Computed values

IrCo5 (C2/m)
functional: HSE06 hybrid DFT
magnetic moment per atom: 1.88 Bohr magnetons per atom